Calculated properties

Q: What does VASP (PBEsol, Makov-Payne) give for threefold-coordinated oxygen vacancy adjacent to Si and Sr in HfO₂ at Δμ(O) = −3 eV?
A: The relaxation energy E_rel of the first electron is 1.43 eV, the first-electron optical trap depth is 2.07 eV, the U value of the defect is -0.438 eV and the binding energy Eb is 3.03 eV.